We ran scalar-relativistic r2SCAN on an isolated pair of neutral Ag and Bi atoms (lowest electronic state found, the interaction energy over the bare nuclei's repulsion) (remark: not checked against measurements; lacks spin-orbit coupling, which matters here) and found that its screening function of the repulsive pair potential at 1.2 Å is 0.00304, its screening function of the repulsive pair potential at 1.3 Å is 0.00213, its screening function of the repulsive pair potential at 1.4 Å is 0.00148, its screening function of the repulsive pair potential at 1.5 Å is 0.00102, its screening function of the repulsive pair potential at 1.6 Å is 0.000687 and its screening function of the repulsive pair potential at 1.8 Å is 0.000289.
When an isolated neutral Cd–Sb atom pair (lowest electronic state found, interaction energy divided by the bare nuclear Coulomb repulsion) is calculated with scalar-relativistic r2SCAN (remark: not checked against measurements), the screening function of the repulsive pair potential at 1.4 Å is 0.00196, the screening function of the repulsive pair potential at 1.5 Å is 0.00137, the screening function of the repulsive pair potential at 1.6 Å is 0.000964, the screening function of the repulsive pair potential at 1.8 Å is 0.000466, the screening function of the repulsive pair potential at 2 Å is 0.000211 and the screening function of the repulsive pair potential at 2.2 Å is 8.44e-05.
We ran scalar-relativistic r2SCAN on an isolated neutral C–Zn atom pair (lowest electronic state found, interaction energy divided by the bare nuclear Coulomb repulsion) (remark: not checked against measurements) and found that its screening function of the repulsive pair potential at 0.125 Å is 0.420, its screening function of the repulsive pair potential at 0.15 Å is 0.364, its screening function of the repulsive pair potential at 0.2 Å is 0.275, its screening function of the repulsive pair potential at 0.25 Å is 0.212, its screening function of the repulsive pair potential at 0.3 Å is 0.169 and its screening function of the repulsive pair potential at 0.35 Å is 0.138.
When an isolated neutral Li–Tl atom pair (lowest electronic state found, interaction energy divided by the bare nuclear Coulomb repulsion) is calculated with scalar-relativistic r2SCAN (remark: not checked against measurements; lacks spin-orbit coupling, which matters here), the screening function of the repulsive pair potential at 0.7 Å is 0.0301, the screening function of the repulsive pair potential at 0.8 Å is 0.0219, the screening function of the repulsive pair potential at 0.9 Å is 0.0159, the screening function of the repulsive pair potential at 1 Å is 0.0115, the screening function of the repulsive pair potential at 1.1 Å is 0.00843 and the screening function of the repulsive pair potential at 1.2 Å is 0.00621.
When an isolated neutral O–Te atom pair (lowest electronic state found, interaction energy divided by the bare nuclear Coulomb repulsion) is calculated with scalar-relativistic r2SCAN (remark: not checked against measurements), the screening function of the repulsive pair potential at 1.1 Å is 0.00725, the screening function of the repulsive pair potential at 1.2 Å is 0.00421, the screening function of the repulsive pair potential at 1.3 Å is 0.00211, the screening function of the repulsive pair potential at 1.4 Å is 0.000688, the screening function of the repulsive pair potential at 1.5 Å is -0.000237 and the screening function of the repulsive pair potential at 1.6 Å is -0.000814.
We ran scalar-relativistic r2SCAN on an isolated neutral Y–Bi atom pair (lowest electronic state found, interaction energy divided by the bare nuclear Coulomb repulsion) (remark: not checked against measurements; lacks spin-orbit coupling, which matters here) and found that its screening function of the repulsive pair potential at 1.1 Å is 0.00466, its screening function of the repulsive pair potential at 1.2 Å is 0.00345, its screening function of the repulsive pair potential at 1.3 Å is 0.00257, its screening function of the repulsive pair potential at 1.4 Å is 0.00190, its screening function of the repulsive pair potential at 1.5 Å is 0.00140 and its screening function of the repulsive pair potential at 1.6 Å is 0.00103.
When an isolated neutral Ar–Tc atom pair (lowest electronic state found, interaction energy divided by the bare nuclear Coulomb repulsion) is calculated with scalar-relativistic r2SCAN (remark: not checked against measurements; r2SCAN's free Tc atom has a configuration that isn't the lowest in CCSD(T)), the screening function of the repulsive pair potential at 2.6 Å is 7.06e-05, the screening function of the repulsive pair potential at 2.8 Å is 3.75e-05 and the screening function of the repulsive pair potential at 3 Å is 1.9e-05.
We ran scalar-relativistic r2SCAN on an isolated pair of neutral Rb and Y atoms (lowest electronic state found, the interaction energy over the bare nuclei's repulsion) (remark: not checked against measurements) and found that its screening function of the repulsive pair potential at 2.2 Å is 0.000329, its screening function of the repulsive pair potential at 2.4 Å is 0.000176, its screening function of the repulsive pair potential at 2.6 Å is 8.44e-05, its screening function of the repulsive pair potential at 2.8 Å is 2.58e-05, its screening function of the repulsive pair potential at 3 Å is -1.28e-05 and its screening function of the repulsive pair potential at 3.25 Å is -4.04e-05.